Computed values

ωB97X-D3(BJ) predicts that gaseous Ir(EtCp)(C2H4)2⁺ (doublet, cation of: (ethylcyclopentadienyl)bis(ethylene)iridium) has a shortest Ir-C distance (center to ligand) of 2.168 Å, a longest Ir-C distance (center to ligand) of 2.237 Å, a C2H4-Ir-C2H4 angle of 94 degrees, a smallest C2H4-Ir-EtCp angle of 130 degrees and a largest C2H4-Ir-EtCp angle of 132 degrees.

ωB97X-D3(BJ) gives gaseous IrCp(CO)(NCMe) (name: (acetonitrile)(carbonyl)(cyclopentadienyl)iridium) a shortest Ir-C distance (center to ligand) of 1.833 Å, a longest Ir-C distance (center to ligand) of 2.309 Å, a Ir-N distance of 1.985 Å, a C-Ir-Cp angle of 138 degrees, a C-Ir-N angle of 89 degrees and a Cp-Ir-N angle of 133 degrees.

ωB97X-D3(BJ) gives gaseous IrCp(CO)2 (name: dicarbonyl(cyclopentadienyl)iridium) a shortest Ir-C distance (center to ligand) of 1.858 Å, a longest Ir-C distance (center to ligand) of 2.293 Å, a C-Ir-C angle of 89 degrees and a C-Ir-Cp angle of 135 degrees.

ωB97X-D3(BJ) predicts that gaseous IrCp(CO)(PF3)⁺ (doublet, cation of: carbonyl(cyclopentadienyl)(trifluorophosphine)iridium) has a shortest Ir-C distance (center to ligand) of 1.923 Å, a longest Ir-C distance (center to ligand) of 2.258 Å, a Ir-P distance of 2.214 Å, a C-Ir-Cp angle of 131 degrees, a C-Ir-P angle of 94 degrees and a Cp-Ir-P angle of 129 degrees.